Formula, Case, Theory, Si-Br bond length [Å], Si-Si distance [Å]
gaseous Si2Br6⁺, "doublet, cation of: hexabromodisilane", ωB97X-D3(BJ), 2.143, 2.597